First-principles data

CaNiAs2 (Cmcm, #63); DFT (r2SCAN); Ni quadrupolar coupling magnitude 9.55 MHz; position of the highest-frequency peak in the nickel NQR spectrum 4.84 MHz
C6H6CuN2O4 (C2/c, #15); r2SCAN+rVV10; N quadrupolar coupling magnitude 3.08 MHz; position of the highest-frequency peak in the nitrogen NQR spectrum 2.44 MHz
Rb3La3NpS8 (R-3m, #166); r2SCAN+rVV10; La quadrupolar coupling magnitude 40.5 MHz; position of the highest-frequency peak in the lanthanum NQR spectrum 8.63 MHz
Y3NiRu (Pmmn, #59); DFT (r2SCAN); Ru quadrupolar coupling magnitude 69.1 MHz; position of the highest-frequency peak in the ruthenium NQR spectrum 19.9 MHz